First-principles data

Task: estimate the r²SCAN result for the Sc-Pd-Au compound Sc$_{11}$Pd$_4$Au$_9$ (space group No. 65).
Answer: ΔE$_f$ -0.9 eV atom⁻¹